[G0W0@ωB97X-D3(BJ)//ωB97X-D3(BJ)] gaseous Sn(NEtMe)4, name: tetrakis(ethylmethylamido)tin: binding energy of occupied level 1 (counted from the highest, with levels of like energy grouped) = 7.7 eV
[G0W0@ωB97X-D3(BJ)//ωB97X-D3(BJ)] gaseous PH(CF3), name: hydrido(trifluoromethyl)phosphorus (remark: not checked against measurements): binding energy of occupied level 1 (counted from the highest, with levels of like energy grouped) = 10.5 eV, binding energy of occupied level 2 (counted from the highest, with levels of like energy grouped) = 11.7 eV, binding energy of occupied level 3 (counted from the highest, with levels of like energy grouped) = 12.1 eV, binding energy of occupied level 4 (counted from the highest, with levels of like energy grouped) = 13.7 eV, binding energy of occupied level 5 (counted from the highest, with levels of like energy grouped) = 15.4 eV, binding energy of occupied level 6 (counted from the highest, with levels of like energy grouped) = 16.0 eV
[G0W0@ωB97X-D3(BJ)//ωB97X-D3(BJ)] gaseous BCpCl2, name: dichloro(cyclopentadienyl)borane: binding energy of occupied level 1 (counted from the highest, with levels of like energy grouped) = 8.8 eV, binding energy of occupied level 2 (counted from the highest, with levels of like energy grouped) = 10.7 eV, binding energy of occupied level 3 (counted from the highest, with levels of like energy grouped) = 11.6 eV, binding energy of occupied level 4 (counted from the highest, with levels of like energy grouped) = 12.0 eV, binding energy of occupied level 5 (counted from the highest, with levels of like energy grouped) = 12.7 eV, binding energy of occupied level 6 (counted from the highest, with levels of like energy grouped) = 13.2 eV
[G0W0@ωB97X-D3(BJ)//ωB97X-D3(BJ)] gaseous Si(OH)(OMe)3, name: hydroxytrimethoxysilane: binding energy of occupied level 1 (counted from the highest, with levels of like energy grouped) = 11.0 eV, binding energy of occupied level 2 (counted from the highest, with levels of like energy grouped) = 11.4 eV, binding energy of occupied level 3 (counted from the highest, with levels of like energy grouped) = 11.8 eV, binding energy of occupied level 4 (counted from the highest, with levels of like energy grouped) = 12.4 eV, binding energy of occupied level 5 (counted from the highest, with levels of like energy grouped) = 12.8 eV, binding energy of occupied level 6 (counted from the highest, with levels of like energy grouped) = 13.6 eV
[G0W0@ωB97X-D3(BJ)//ωB97X-D3(BJ)] gaseous MoCl(NCMe), name: (acetonitrile)chloromolybdenum (remark: not checked against measurements; a ground state's spin is unsure): binding energy of occupied level 1 (counted from the highest, with levels of like energy grouped) = 7.1 eV, binding energy of occupied level 2 (counted from the highest, with levels of like energy grouped) = 7.2 eV, binding energy of occupied level 3 (counted from the highest, with levels of like energy grouped) = 7.9 eV, binding energy of occupied level 4 (counted from the highest, with levels of like energy grouped) = 9.8 eV, binding energy of occupied level 5 (counted from the highest, with levels of like energy grouped) = 10.3 eV, binding energy of occupied level 6 (counted from the highest, with levels of like energy grouped) = 10.6 eV
[G0W0@ωB97X-D3(BJ)//ωB97X-D3(BJ)] gaseous MnH(CO)3, name: tricarbonylhydridomanganese (remark: not checked against measurements; a ground state's spin is unsure): binding energy of occupied level 1 (counted from the highest, with levels of like energy grouped) = 7.2 eV, binding energy of occupied level 2 (counted from the highest, with levels of like energy grouped) = 7.7 eV, binding energy of occupied level 3 (counted from the highest, with levels of like energy grouped) = 8.6 eV, binding energy of occupied level 4 (counted from the highest, with levels of like energy grouped) = 9.0 eV, binding energy of occupied level 5 (counted from the highest, with levels of like energy grouped) = 9.4 eV, binding energy of occupied level 6 (counted from the highest, with levels of like energy grouped) = 10.2 eV
[G0W0@ωB97X-D3(BJ)//ωB97X-D3(BJ)] gaseous Ir(C5Me5)(CO), name: carbonyl(pentamethylcyclopentadienyl)iridium (remark: not checked against measurements; a ground state's spin is unsure): binding energy of occupied level 1 (counted from the highest, with levels of like energy grouped) = 6.5 eV, binding energy of occupied level 2 (counted from the highest, with levels of like energy grouped) = 6.6 eV, binding energy of occupied level 3 (counted from the highest, with levels of like energy grouped) = 7.5 eV, binding energy of occupied level 4 (counted from the highest, with levels of like energy grouped) = 7.8 eV, binding energy of occupied level 5 (counted from the highest, with levels of like energy grouped) = 8.1 eV, binding energy of occupied level 6 (counted from the highest, with levels of like energy grouped) = 8.5 eV
[G0W0@ωB97X-D3(BJ)//ωB97X-D3(BJ)] gaseous ZnCl(dmp), name: chloro(3-dimethylaminopropyl)zinc: binding energy of occupied level 1 (counted from the highest, with levels of like energy grouped) = 8.9 eV
[G0W0@ωB97X-D3(BJ)//ωB97X-D3(BJ)] gaseous PF3, name: phosphorus trifluoride: binding energy of occupied level 1 (counted from the highest, with levels of like energy grouped) = 12.2 eV, binding energy of occupied level 2 (counted from the highest, with levels of like energy grouped) = 15.9 eV, binding energy of occupied level 3 (counted from the highest, with levels of like energy grouped) = 16.4 eV, binding energy of occupied level 4 (counted from the highest, with levels of like energy grouped) = 17.5 eV, binding energy of occupied level 5 (counted from the highest, with levels of like energy grouped) = 18.6 eV, binding energy of occupied level 6 (counted from the highest, with levels of like energy grouped) = 19.5 eV
[G0W0@ωB97X-D3(BJ)//ωB97X-D3(BJ)] gaseous MoCl4, name: molybdenum tetrachloride (remark: not checked against measurements): binding energy of occupied level 1 (counted from the highest, with levels of like energy grouped) = 9.2 eV, binding energy of occupied level 2 (counted from the highest, with levels of like energy grouped) = 11.9 eV, binding energy of occupied level 3 (counted from the highest, with levels of like energy grouped) = 12.2 eV, binding energy of occupied level 4 (counted from the highest, with levels of like energy grouped) = 12.9 eV, binding energy of occupied level 5 (counted from the highest, with levels of like energy grouped) = 13.3 eV, binding energy of occupied level 6 (counted from the highest, with levels of like energy grouped) = 14.0 eV
[G0W0@ωB97X-D3(BJ)//ωB97X-D3(BJ)] gaseous Al(NCO)3, name: tris(isocyanato)aluminium: binding energy of occupied level 1 (counted from the highest, with levels of like energy grouped) = 11.4 eV
[G0W0@ωB97X-D3(BJ)//ωB97X-D3(BJ)] gaseous SiH(OEt), name: ethoxohydridosilicon: binding energy of occupied level 1 (counted from the highest, with levels of like energy grouped) = 9.0 eV, binding energy of occupied level 2 (counted from the highest, with levels of like energy grouped) = 11.7 eV, binding energy of occupied level 3 (counted from the highest, with levels of like energy grouped) = 13.5 eV, binding energy of occupied level 4 (counted from the highest, with levels of like energy grouped) = 13.9 eV, binding energy of occupied level 5 (counted from the highest, with levels of like energy grouped) = 14.9 eV, binding energy of occupied level 6 (counted from the highest, with levels of like energy grouped) = 15.0 eV
[G0W0@ωB97X-D3(BJ)//ωB97X-D3(BJ)] gaseous TeMe(NiPr2), name: (diisopropylamido)(methyl)tellurium: binding energy of occupied level 1 (counted from the highest, with levels of like energy grouped) = 7.6 eV
[G0W0@ωB97X-D3(BJ)//ωB97X-D3(BJ)] gaseous Ga(NEt2)2, name: bis(diethylamido)gallium (remark: not checked against measurements): binding energy of occupied level 1 (counted from the highest, with levels of like energy grouped) = 6.9 eV, binding energy of occupied level 2 (counted from the highest, with levels of like energy grouped) = 7.8 eV, binding energy of occupied level 3 (counted from the highest, with levels of like energy grouped) = 8.1 eV, binding energy of occupied level 4 (counted from the highest, with levels of like energy grouped) = 8.4 eV, binding energy of occupied level 5 (counted from the highest, with levels of like energy grouped) = 10.5 eV, binding energy of occupied level 6 (counted from the highest, with levels of like energy grouped) = 10.9 eV
[G0W0@ωB97X-D3(BJ)//ωB97X-D3(BJ)] gaseous Bi(vinyl)2, name: divinylbismuth (remark: not checked against measurements): binding energy of occupied level 1 (counted from the highest, with levels of like energy grouped) = 7.2 eV, binding energy of occupied level 2 (counted from the highest, with levels of like energy grouped) = 9.4 eV, binding energy of occupied level 3 (counted from the highest, with levels of like energy grouped) = 9.6 eV, binding energy of occupied level 4 (counted from the highest, with levels of like energy grouped) = 10.0 eV, binding energy of occupied level 5 (counted from the highest, with levels of like energy grouped) = 10.4 eV, binding energy of occupied level 6 (counted from the highest, with levels of like energy grouped) = 10.8 eV
[G0W0@ωB97X-D3(BJ)//ωB97X-D3(BJ)] gaseous SnF2(OH)2, name: difluorodihydroxotin: binding energy of occupied level 1 (counted from the highest, with levels of like energy grouped) = 13.1 eV